Simulation summary

HSE06-D3//r2SCAN+rVV10 predicts that BCl2 adsorbed on hydroxylated α-Al2O3(0001), with 15.3 bridging OH per nm² (coverage 0.73 per nm², intact) (remark: not checked against measurements) has an E_ads (negative for stable adsorption) of -1.84 eV.

r2SCAN meta-GGA gives interfacial W at coincident Mo(001)/TiN(001) (most stable site, one solute atom per 0.79 nm², matched at 8:9 surface cells, rotated by 45°, TiN strained by -0.7% and -0.7%) (remark: an idealized interface, with no sites tried inside the TiN) a minimum W-Mo distance from the solute of 2.54 Å, a q_Bader of the W solute of -0.15 e, a Hirshfeld-projected local moment on the W impurity atom of 0.00 Bohr magnetons and a site volume of the W solute from Voronoi tessellation of 15.9 Å3.